When the (F<sub>O</sub>–La<sub>Hf</sub>) defect complex in hafnium oxide in Pca2<sub>1</sub> (charge -1, spin 1/2, on the O site with 3 Hf at a mean 2.10 Å, about C1 symmetry, nucleus: La with 7 O at 2.20 to 2.77 Å and 1 F at 2.47 Å, part of the defect, 3.82 Å from the atom with the most spin) is calculated with HSE06 hybrid DFT (remark: this charge is never the stable one; the electron may be partly the host's own), the site spin magnetisation (Voronoi-cell integration) is 0.003 electrons, the d-orbital spin population in the atom's PAW sphere is 0.002 electrons and the f-orbital spin population in the atom's PAW sphere is 0.001 electrons.
When the (Mg<sub>Si</sub>–O<sub>i</sub>) defect complex in 4H-silicon carbide (4H polytype, charge +1, spin 1/2, on the quasi-cubic site of Si, about C1 symmetry, nucleus: Si with 4 C at 1.86 to 1.88 Å, 1.86 Å from the atom with the most spin, the higher in isotropic coupling's size of 2 such) is calculated with r²SCAN on HSE06 geometries, the site spin magnetisation (Voronoi-cell integration) is -0.001 electrons.